Calculated properties

PBEsol predicts that AlBPSb (#156) has an aggregate shear-wave velocity VS of 3.781 km s⁻¹ and a Debye temperature ΘD from the average sound velocity of 465.4 K.